DFT results

Cl4 Li1 Mg1 Rb1 in #107 / optB88-vdW / mean electron mass 0.47 electron masses
Ti3 W5 in #5 / SevenNet-l3i5 (machine-learned potential) / energy of formation -0.15 eV per atom
ordered Mg0.2Cd0.8S in #160, -2.4% (11-20) biaxial strain / hybrid DFT (HSE06) / lowest optical phonon at the zone centre (negative if imaginary) 30.08 cm⁻¹
Be1 Cd1 S4 Zn2 in #156 / DFT (PBEsol) / lowest optical phonon at the zone centre (negative if imaginary) 43.19 cm⁻¹ / mean electronic relative permittivity 5.966 / long-wavelength refractive index (mean over directions) 2.442
MgNb2Ni3 in P4/mmm, +0.8% biaxial strain in the (001) plane / DFT (LDA) / density of states within about 0.2 eV of the Fermi level 0.750 states/eV per atom
ordered In0.6Ga0.4N in #44 / DFT (PBEsol) / shear modulus (Hill average) 68.98 GPa / Young's modulus (Hill average) 179.9 GPa / Poisson's ratio (Hill average) 0.304 / Vickers hardness (empirical estimate) 10.42 GPa / longitudinal speed of sound in a polycrystal 6.047 km/s / transverse speed of sound in a polycrystal 3.207 km/s
rocksalt InSe in #225, +3% strain along [001], no Poisson relaxation / hybrid DFT (HSE06) / lowest optical phonon at the zone centre (negative if imaginary) 39.39 cm⁻¹
NaCaLaBr6 in P3 / DD-RSH-CAM / computed smallest direct gap 6.239 eV
Ba1 Pb3 Se4 in #65 / DD-RSH-CAM+SOC / computed band gap 0.57 eV
β-GaS, +3% strain applied along the [11-20] axis / SevenNet-0+D3(BJ) (machine-learned potential) / lowest optical phonon at the zone centre (negative if imaginary) 25.78 cm⁻¹
Sc4YAl3N8 in R3m / PET-MAD-S 1.6 (machine-learned potential) (remark: without LO-TO splitting) / top optical phonon 745 cm⁻¹
Ge1 O5 Y2 in #36 / DFT (r2SCAN) / lowest optical phonon at the zone centre (negative if imaginary) 85.08 cm⁻¹ / mean electronic relative permittivity 3.736 / long-wavelength refractive index (mean over directions) 1.933 [experimental value: Ge1 O5 Y2 (phase not stated): refractive index 1.848]
Ge1 O4 Ti1 in #119, +2% (001) biaxial strain / DFT (r2SCAN) / lowest optical phonon at the zone centre (negative if imaginary) 182.2 cm⁻¹
ordered MgGe0.5Si0.5 in #38 / DFT (PBEsol) / bulk modulus 61 GPa
BAlPSb in R3m / PET-MAD-S 1.6 (machine-learned potential) / elastic constant C44 45.34 GPa / Poisson's ratio (Hill average) 0.229 / Vickers hardness (empirical estimate) 8.483 GPa / longitudinal speed of sound in a polycrystal 6.273 km/s / transverse speed of sound in a polycrystal 3.719 km/s / elastic Debye temperature 455.8 K
ordered HfS0.75Se0.5Te0.75 in #156 / r2SCAN+rVV10 / volume 26.0 Å³ per atom
ordered Mg0.5Cd0.5S0.5Te0.5 in #160 / DFT (r2SCAN) / volume 28.8 Å³ per atom
B4 W3 Zr1 in #25 / hybrid DFT (HSE06) (remark: doubtful: it includes the strain energy of another functional's geometry) / energy of formation -0.53 eV per atom
Ir1 Ni1 W2 in #47 / PET-OMat-S (machine-learned potential) / bulk modulus 282 GPa
Ni1 Si1 Ti1 in #129 / DFT (r2SCAN) / density 5.639 g/cm³ / mean distance to the nearest neighbour 2.420 Å / lattice constant a 3.586 Å / lattice constant c 6.166 Å / mean distance from the Ti site to its 9 nearest neighbours 2.665 Å
Ni2 Si3 in #194 / PET-OMAD-S (machine-learned potential) / shear modulus (Hill average) 72.18 GPa / Young's modulus (Hill average) 188.5 GPa / elastic constant C11 244.1 GPa / elastic constant C12 148.4 GPa / elastic constant C13 89.50 GPa / elastic constant C33 314.2 GPa
C3 Ge1 Pb4 in #121 / PET-MAD-S 1.6 (machine-learned potential) / volume 21.8 Å³ per atom
F3 I1 in #36, at a pressure of 1 GPa / HSE06+D3(BJ) (remark: without LO-TO splitting) / top optical phonon 640 cm⁻¹
Au2 Co1 Cu1 Sn2 in #71, +1.5% strain along [100], no Poisson relaxation / DFT (PBEsol) (remark: not the ground state; without LO-TO splitting) / top optical phonon 192 cm⁻¹